Simulation summary

| formula | symmetry | case | method | result |
|---|---|---|---|---|
| Sc$_2$AlN$_3$ | I4/mmm | - | r2SCAN meta-GGA | VRH shear modulus G 170.3 GPa; Young's modulus E in the Hill approximation 405.6 GPa; elastic stiffness constant C$_{11}$ 455.1 GPa; elastic stiffness constant C$_{12}$ 56.77 GPa; elastic stiffness constant C$_{13}$ 134.8 GPa; elastic stiffness constant C$_{33}$ 407.8 GPa |
| V$_2$CSi | R$\bar{3}$m | nitrogen-for-carbon substitution, 25% N-doped | DFT (PBEsol) | unit-cell parameter a 2.859 Å; unit-cell parameter c 18.98 Å; average distance from the dopant site to its 6 nearest neighbors 1.976 Å; relative change in volume per atom -0.509 % |
| TiMoSe$_4$ | Pmma | isolated sheet, 2 ML | DFT-LDA | density of electronic states g(E) within roughly 0.2 eV on either side of the Fermi level 0.567 states/eV per atom |
| AlB2N3 | Imm2 | (100) surface, 8.2 Å film | LAK | valence band maximum below the vacuum level 5.91 eV |